* Ge$_3$Si$_5$Sn$_6$ (No. 1), Bi$_\text{Sn}$ (site 5 of 6), 1 in 12: DFT (r2SCAN) substitution energy E$_{sub}$ 0.70 eV
* In2GaAlAs4 (R3m), Pb substituting for Ga, 1 in 4: DFT (PBEsol) substitution energy E$_{sub}$ 1.29 eV
* InN$_4$Sc$_2$Y (No. 119), Sn$_\text{In}$, 1 in 4: PET-MAD-S 1.6 (machine-learned potential) substitution energy E$_{sub}$ 0.38 eV
* θ-Al2O3 (C2/m), Cl substituting for O (site 2 of 3), 1 in 18: PBE+D3 (remark: doubtful: it includes the strain energy of another functional's geometry) substitution energy E$_{sub}$ 7.50 eV
* germanium selenide (GeSe), Cu$_\text{Ge}$ in a sheet, 1 in 16: DFT (PBEsol) (remark: doubtful) substitution energy E$_{sub}$ 0.74 eV
* MgInAlO4 (R3m), Pb substituting for Al, 1 in 4: rSCAN (remark: doubtful: it includes the strain energy of another functional's geometry) substitution energy E$_{sub}$ 7.44 eV
* CaGe$_2$Pd$_2$ (No. 139), As$_\text{Ge}$, 1 in 10: DFT (PBE) substitution energy E$_{sub}$ -0.09 eV
* Bi2Se (P-3m1), P substituting for Se (6-fold site), 1 in 12: DFT (PBEsol) substitution energy E$_{sub}$ 1.34 eV
* Bi$_3$La$_4$ (No. 220), Y$_\text{La}$, 1 in 16: DFT (PBE) substitution energy E$_{sub}$ 0.34 eV
* AlGaO$_3$, Zn$_\text{Ga}$ in a sheet, 1 in 7: DFT (PBEsol) substitution energy E$_{sub}$ 1.81 eV
* trigonal selenium (No. 154), Cl$_\text{Se}$, 1 in 27: PBE+D3 (remark: doubtful: it includes the strain energy of another functional's geometry) substitution energy E$_{sub}$ 0.25 eV
* Hf2Se3Te (P3m1), S substituting for Se (site 3 of 3), 1 in 12: PBE+D3(BJ) substitution energy E$_{sub}$ -0.50 eV
* Be$_3$CuO$_4$ (No. 38), F$_\text{O}$ (next to 4 Be), 1 in 16: DFT (PBE) substitution energy E$_{sub}$ -1.50 eV
* GaAlN2 (P3m1), Se substituting for N (site 3 of 6), 1 in 24: DFT (r2SCAN) substitution energy E$_{sub}$ 5.30 eV
* ordered Ga$_{0.875}$Al$_{0.125}$As (No. 6), N$_\text{As}$ (site 1 of 6), 1 in 16: DFT (r2SCAN) substitution energy E$_{sub}$ 1.13 eV
* GeO$_8$Zr$_3$ (No. 121), Lu$_\text{Zr}$ (4-fold site), 1 in 6: WC (remark: doubtful: it includes the strain energy of another functional's geometry) substitution energy E$_{sub}$ 2.36 eV